formula & system & theory & remark & EA [eV] \\
\hline
BiSbSeTe2 & sheet, +1.5% biaxial strain in its plane & HSE06@PBE & doubtful & 4.2 \\